Computed values

Task: estimate the DFT-r2SCAN result for orthorhombic ordered Si0.5Ge0.5 [Imm2].
Answer: lattice constant a 3.919 angstrom, unit-cell parameter b 6.779 angstrom, unit-cell parameter c 6.786 angstrom, density ρ 3.711 g/cm³, average distance from each atom to its closest neighbor 2.379 angstrom and smallest separation between two non-hydrogen atoms 2.370 angstrom

Task: estimate the DFT-r2SCAN result for Sb on the Te site (SbTe) in orthorhombic HgCdSeTe [Pmm2] (doped with 12.5% antimony).
Answer: lattice constant a 4.505 angstrom, unit-cell parameter b 4.509 angstrom, unit-cell parameter c 6.341 angstrom, doped-site bond distance d_avg, averaged over the 4 nearest neighbours 2.732 angstrom and ΔV/V (per-atom volumes) -0.239 %